Relaxed structures from a DFT study of CH3OH adsorbed on Mo(110) precovered with 4.5 N(CH3)2 per nm²

They can include metastable forms and reference structures, such as a clean host or a free molecule. Learned potentials proposed many of the starting structures, and made any amorphous part.

A slab (C11H34Mo64N5O), relaxed in rev-vdW-DF2 with the first 32 atoms held:
115
Lattice="10.9074 0 0 -3.6358 10.2836 0 0 0 25" pbc="T T F"
Mo 0 0 6
Mo 2.727 0 6
Mo 5.454 0 6
Mo 8.181 0 6
Mo -0.909 2.571 6
Mo 1.818 2.571 6
Mo 4.545 2.571 6
Mo 7.272 2.571 6
Mo -1.818 5.142 6
Mo 0.909 5.142 6
Mo 3.636 5.142 6
Mo 6.363 5.142 6
Mo -2.727 7.713 6
Mo 0 7.713 6
Mo 2.727 7.713 6
Mo 5.454 7.713 6
Mo 0.909 1.285 8.226
Mo 3.636 1.285 8.226
Mo 6.363 1.285 8.226
Mo 9.089 1.285 8.226
Mo 0 3.856 8.226
Mo 2.727 3.856 8.226
Mo 5.454 3.856 8.226
Mo 8.181 3.856 8.226
Mo -0.909 6.427 8.226
Mo 1.818 6.427 8.226
Mo 4.545 6.427 8.226
Mo 7.272 6.427 8.226
Mo -1.818 8.998 8.226
Mo 0.909 8.998 8.226
Mo 3.636 8.998 8.226
Mo 6.363 8.998 8.226
Mo -0.022 7.723 10.436
Mo -3.613 10.275 10.445
Mo -0.895 10.272 10.437
Mo 1.816 2.591 10.454
Mo 4.527 2.585 10.453
Mo 7.246 2.585 10.466
Mo 9.971 2.595 10.485
Mo -1.796 5.126 10.45
Mo 0.934 5.128 10.46
Mo 3.652 5.132 10.456
Mo 6.392 5.111 10.486
Mo 2.711 7.732 10.485
Mo 5.419 7.747 10.485
Mo 8.144 7.74 10.471
Mo 4.579 10.243 10.494
Mo 1.843 10.256 10.469
Mo 9.086 1.25 12.54
Mo 0.893 1.282 12.533
Mo 3.634 1.294 12.528
Mo 6.387 1.276 12.527
Mo -0.935 6.435 12.518
Mo 1.834 6.409 12.512
Mo 7.269 6.439 12.529
Mo 4.565 6.426 12.56
Mo -0.017 3.807 12.658
Mo 2.758 3.84 12.694
Mo 5.45 3.911 12.7
Mo -1.808 8.967 12.676
Mo 0.854 9.025 12.657
Mo 8.198 3.862 12.882
Mo 3.552 9.008 12.936
Mo 6.359 9.006 12.939
N 6.675 3.709 14.508
N -1.134 4.052 14.508
N -2.892 9.249 14.535
H 0.621 1.124 14.621
H -0.966 6.214 14.637
N 4.937 8.788 14.61
N 1.838 8.863 14.553
H 6.697 1.569 14.689
H 2.133 6.74 14.739
H 2.33 2.677 14.85
H 4.773 6.634 14.753
H 4.846 0.567 14.964
O 2.232 3.654 14.986
H 6.85 5.754 14.977
H 8.546 0.546 15.139
H 9.662 2.022 15.072
H 8.101 7.228 15.145
C 0.936 0.24 15.227
C -0.867 5.285 15.245
C 6.538 2.487 15.295
C 1.709 7.609 15.296
C 4.942 7.541 15.377
H 1.99 0.375 15.539
C -1.02 2.996 15.519
C 6.657 4.799 15.484
H 0.651 7.407 15.533
C 1.356 9.895 15.486
C -2.623 8.226 15.554
C 4.898 9.848 15.623
H 0.158 5.268 15.659
H 5.539 2.421 15.762
H 0.003 2.961 15.943
H 5.9 7.39 15.899
H -1.568 8.27 15.894
H 0.377 9.595 15.909
H 5.681 4.877 16
H 0.301 0.317 16.133
H 7.294 2.43 16.103
H 3.075 5.17 16.083
H -1.575 5.428 16.087
H 4.15 7.551 16.145
H 3.926 3.605 16.229
C 2.939 4.085 16.164
H 3.982 9.774 16.238
H 7.43 4.643 16.262
H 2.256 7.645 16.261
H 5.76 9.769 16.311
H 2.048 10.046 16.34
H 9.19 3.179 16.361
H 7.65 8.382 16.451
H 2.345 3.849 17.062

A slab (C11H34Mo64N5O), relaxed in rev-vdW-DF2 with the first 32 atoms held:
115
Lattice="10.9074 0 0 -3.6358 10.2836 0 0 0 25" pbc="T T F"
Mo 0 0 6
Mo 2.727 0 6
Mo 5.454 0 6
Mo 8.181 0 6
Mo -0.909 2.571 6
Mo 1.818 2.571 6
Mo 4.545 2.571 6
Mo 7.272 2.571 6
Mo -1.818 5.142 6
Mo 0.909 5.142 6
Mo 3.636 5.142 6
Mo 6.363 5.142 6
Mo -2.727 7.713 6
Mo 0 7.713 6
Mo 2.727 7.713 6
Mo 5.454 7.713 6
Mo 0.909 1.285 8.226
Mo 3.636 1.285 8.226
Mo 6.363 1.285 8.226
Mo 9.089 1.285 8.226
Mo 0 3.856 8.226
Mo 2.727 3.856 8.226
Mo 5.454 3.856 8.226
Mo 8.181 3.856 8.226
Mo -0.909 6.427 8.226
Mo 1.818 6.427 8.226
Mo 4.545 6.427 8.226
Mo 7.272 6.427 8.226
Mo -1.818 8.998 8.226
Mo 0.909 8.998 8.226
Mo 3.636 8.998 8.226
Mo 6.363 8.998 8.226
Mo 8.159 0.01 10.432
Mo 7.295 2.561 10.434
Mo 6.345 5.154 10.436
Mo 5.473 7.701 10.438
Mo 2.691 0.039 10.502
Mo 5.422 0.034 10.47
Mo 10.893 0.017 10.46
Mo -0.878 2.535 10.466
Mo 1.859 2.531 10.498
Mo 4.563 2.555 10.451
Mo -1.821 5.164 10.47
Mo 0.882 5.171 10.49
Mo 3.606 5.164 10.472
Mo -2.695 7.694 10.471
Mo 0.029 7.686 10.488
Mo 2.734 7.699 10.457
Mo 0.01 3.82 12.527
Mo 8.2 3.833 12.512
Mo 5.439 3.863 12.511
Mo -1.789 9.004 12.549
Mo 0.901 8.994 12.542
Mo 3.624 9.023 12.509
Mo 6.373 8.99 12.509
Mo 2.7 3.827 12.552
Mo 6.387 1.239 12.662
Mo 9.06 1.331 12.669
Mo 4.566 6.381 12.652
Mo 7.248 6.461 12.655
Mo -0.981 6.412 12.847
Mo 1.882 6.48 12.824
Mo 0.871 1.241 12.961
Mo 3.656 1.338 12.954
N 10.117 1.124 14.546
N 5.327 1.46 14.532
N 8.34 6.282 14.509
N 3.453 6.574 14.498
N 2.272 1.228 14.651
H 5.543 3.616 14.677
H 8.337 4.129 14.65
H 0.717 5.178 14.731
O 0.452 6.141 14.702
H 3.582 8.725 14.655
H 6.236 9.262 14.688
H 3.578 4.513 14.933
H -1.032 9.427 14.895
H -2.808 8.323 14.97
H -0.623 3.163 15.111
H 1.905 3.272 15.071
H 1.572 9.697 15.091
C 5.659 2.681 15.269
C 8.227 5.045 15.271
C 3.668 7.799 15.265
C 6.148 10.192 15.289
C 2.356 0.034 15.501
C 5.55 0.377 15.499
C 9.913 2.209 15.516
C 3.65 5.476 15.45
C 8.029 7.351 15.465
C 2.2 2.349 15.597
H 6.71 2.648 15.612
H 6.626 0.289 15.747
H 4.678 7.801 15.721
H 5.104 10.237 15.653
H 8.838 2.322 15.758
H 7.244 4.984 15.778
H 0.163 7.834 15.813
H 4.653 5.537 15.921
H 6.996 7.236 15.853
H 9.015 4.957 16.05
C 0.397 6.781 16.003
H -2.228 10.15 16.036
H 3.17 2.505 16.098
H 2.929 7.928 16.082
H 5.021 2.817 16.167
H 6.801 10.049 16.175
H 3.142 0.142 16.268
H 2.905 5.495 16.275
H -2.2 7.34 16.341
H 1.457 2.152 16.389
H 5.019 0.58 16.451
H -0.473 1.993 16.469
H 1.367 6.691 16.504
H -0.388 6.315 16.612

A slab (C11H34Mo64N5O), relaxed in rev-vdW-DF2 with the first 32 atoms held:
115
Lattice="10.9074 0 0 -3.6358 10.2836 0 0 0 25" pbc="T T F"
Mo 0 0 6
Mo 2.727 0 6
Mo 5.454 0 6
Mo 8.181 0 6
Mo -0.909 2.571 6
Mo 1.818 2.571 6
Mo 4.545 2.571 6
Mo 7.272 2.571 6
Mo -1.818 5.142 6
Mo 0.909 5.142 6
Mo 3.636 5.142 6
Mo 6.363 5.142 6
Mo -2.727 7.713 6
Mo 0 7.713 6
Mo 2.727 7.713 6
Mo 5.454 7.713 6
Mo 0.909 1.285 8.226
Mo 3.636 1.285 8.226
Mo 6.363 1.285 8.226
Mo 9.089 1.285 8.226
Mo 0 3.856 8.226
Mo 2.727 3.856 8.226
Mo 5.454 3.856 8.226
Mo 8.181 3.856 8.226
Mo -0.909 6.427 8.226
Mo 1.818 6.427 8.226
Mo 4.545 6.427 8.226
Mo 7.272 6.427 8.226
Mo -1.818 8.998 8.226
Mo 0.909 8.998 8.226
Mo 3.636 8.998 8.226
Mo 6.363 8.998 8.226
Mo 2.706 0.014 10.438
Mo -0.888 2.558 10.446
Mo 1.839 2.558 10.434
Mo 6.357 5.135 10.446
Mo 0.022 7.708 10.45
Mo 2.726 7.713 10.449
Mo 5.437 0.022 10.489
Mo 8.148 0.033 10.49
Mo 10.876 0.025 10.468
Mo 7.303 2.53 10.503
Mo 4.545 2.559 10.491
Mo 0.92 5.147 10.47
Mo 3.624 5.152 10.472
Mo 9.082 5.151 10.462
Mo -2.716 7.694 10.461
Mo 5.472 7.702 10.454
Mo -0.015 3.821 12.521
Mo 8.171 3.805 12.546
Mo -1.815 9.022 12.523
Mo 6.378 8.977 12.544
Mo 5.497 3.86 12.552
Mo 4.628 6.428 12.563
Mo 0.91 8.954 12.555
Mo 3.611 9 12.552
Mo 0.915 1.234 12.667
Mo 3.585 1.382 12.66
Mo 2.743 3.959 12.699
Mo -0.913 6.343 12.671
Mo 1.776 6.443 12.673
Mo 7.317 6.502 12.709
Mo 6.293 1.251 12.921
Mo 9.067 1.264 12.917
N -0.232 1.339 14.505
N 4.661 1.347 14.534
N 2.447 5.421 14.475
N -2.195 6.461 14.464
H 4.403 8.968 14.49
N 7.662 0.837 14.577
H 4.589 5.835 14.591
H -0.297 3.459 14.696
H -1.79 8.56 14.72
H 8.511 4.374 14.83
H 4.901 3.443 14.871
H 0.91 9.516 14.885
H 0.411 5.234 15.046
H 6.983 9.55 14.97
C 3.64 5.88 15.192
C 4.025 9.78 15.18
C -0.007 2.559 15.277
H 7.362 2.791 15.347
C -1.948 7.631 15.307
C -0.048 0.232 15.448
C 4.359 0.2 15.399
C 4.469 2.548 15.362
C 8.544 5.33 15.384
H 3.395 2.75 15.543
C 1.389 5.436 15.5
H 1.052 2.65 15.577
H 3.508 6.897 15.597
H 3.04 9.496 15.579
H 3.297 0.211 15.712
C 7.568 1.776 15.706
H 1.001 0.182 15.806
H -1.035 7.489 15.921
H 3.876 5.217 16.049
H 7.604 5.418 15.965
H 1.335 6.433 15.979
H 8.118 7.84 15.996
H 4.75 9.702 16.009
H -1.521 5.257 16.104
H 6.135 7.366 16.135
H -0.63 2.601 16.195
H 4.978 0.206 16.32
H 10.214 0.361 16.34
H 8.502 1.777 16.294
H 4.964 2.449 16.348
H 1.594 4.694 16.299
H 6.758 1.477 16.394
O 5.616 7.366 16.963
H 6.947 8.63 18.002
C 6.474 7.633 18.068
H 7.268 6.872 18.177
H 5.843 7.609 18.966

A slab (C11H34Mo64N5O), relaxed in rev-vdW-DF2 with the first 32 atoms held:
115
Lattice="10.9074 0 0 -3.6358 10.2836 0 0 0 25" pbc="T T F"
Mo 0 0 6
Mo 2.727 0 6
Mo 5.454 0 6
Mo 8.181 0 6
Mo -0.909 2.571 6
Mo 1.818 2.571 6
Mo 4.545 2.571 6
Mo 7.272 2.571 6
Mo -1.818 5.142 6
Mo 0.909 5.142 6
Mo 3.636 5.142 6
Mo 6.363 5.142 6
Mo -2.727 7.713 6
Mo 0 7.713 6
Mo 2.727 7.713 6
Mo 5.454 7.713 6
Mo 0.909 1.285 8.226
Mo 3.636 1.285 8.226
Mo 6.363 1.285 8.226
Mo 9.089 1.285 8.226
Mo 0 3.856 8.226
Mo 2.727 3.856 8.226
Mo 5.454 3.856 8.226
Mo 8.181 3.856 8.226
Mo -0.909 6.427 8.226
Mo 1.818 6.427 8.226
Mo 4.545 6.427 8.226
Mo 7.272 6.427 8.226
Mo -1.818 8.998 8.226
Mo 0.909 8.998 8.226
Mo 3.636 8.998 8.226
Mo 6.363 8.998 8.226
Mo 2.706 0.014 10.438
Mo -0.888 2.558 10.445
Mo 1.84 2.558 10.433
Mo 6.357 5.135 10.447
Mo 0.022 7.709 10.448
Mo 2.726 7.714 10.448
Mo 5.437 0.022 10.489
Mo 8.149 0.032 10.492
Mo 10.877 0.024 10.469
Mo 7.303 2.531 10.502
Mo 4.544 2.56 10.49
Mo 0.92 5.147 10.469
Mo 3.624 5.152 10.472
Mo 9.082 5.151 10.461
Mo -2.716 7.695 10.461
Mo 5.471 7.702 10.457
Mo -0.014 3.818 12.517
Mo 8.172 3.804 12.547
Mo -1.813 9.019 12.526
Mo 6.382 8.973 12.548
Mo 5.495 3.863 12.552
Mo 4.629 6.427 12.564
Mo 0.911 8.954 12.556
Mo 3.611 9.001 12.554
Mo 0.915 1.231 12.665
Mo 3.583 1.382 12.659
Mo 2.739 3.957 12.698
Mo -0.915 6.346 12.668
Mo 1.776 6.443 12.67
Mo 7.317 6.497 12.713
Mo 6.291 1.254 12.919
Mo 9.066 1.268 12.915
N -0.233 1.319 14.5
N 4.657 1.343 14.534
N 2.416 5.412 14.479
N -2.19 6.444 14.463
H 4.405 8.975 14.485
N 7.658 0.844 14.571
H 4.548 5.815 14.604
H -0.262 3.437 14.704
H -1.806 8.54 14.741
H 8.593 4.343 14.791
H 4.891 3.438 14.875
H 0.907 9.511 14.881
H 0.374 5.234 15.024
H 6.964 9.521 14.955
C 3.601 5.862 15.208
C 4.021 9.786 15.173
C 0.002 2.529 15.283
H 7.36 2.798 15.344
C -1.948 7.607 15.326
C -0.06 0.201 15.433
C 4.354 0.193 15.396
C 4.462 2.541 15.365
C 8.568 5.292 15.36
H 3.387 2.739 15.547
C 1.347 5.427 15.491
H 1.06 2.601 15.595
H 3.474 6.88 15.616
H 3.034 9.501 15.565
H 3.291 0.202 15.706
C 7.565 1.782 15.702
H 0.987 0.139 15.792
H 6.031 7.166 15.836
H 7.614 5.327 15.917
H -1.019 7.464 15.915
H 1.293 6.423 15.975
H 8.125 7.799 16.025
H 4.744 9.705 16.001
H -1.515 5.239 16.102
H 3.821 5.184 16.061
H -0.629 2.574 16.195
H 4.971 0.198 16.319
H 10.202 0.322 16.325
H 8.498 1.78 16.291
H 1.537 4.68 16.289
H 6.755 1.482 16.388
H 4.956 2.439 16.352
O 5.801 7.583 16.692
H 5.543 5.694 17.592
C 6.036 6.668 17.759
H 7.114 6.493 17.93
H 5.61 7.122 18.663
